Calculated properties

The etch step H2O2(g) → H2O (near the surface, with no covalent bond to it) + O (on the site's neighbour Si and a further Si), with the surface's Si-Si parted (the first reaction of H2O2 near the C-Si back bond of (*Si)2(*SiH)CH; C in place of the reacting Si atom) on silicon (100) surface in the 2×1 reconstruction with one hydrogen atom at each end of every dimer (cell area 1.18 nm²) was studied in r²SCAN+rVV10 (remark: its k-points omit Γ, so the gap may be too wide), where its energy of the highest occupied state of the initial slab, referenced to vacuum equals -5.20 eV and its lowest unoccupied level of the slab relative to the vacuum level before reaction equals -3.55 eV.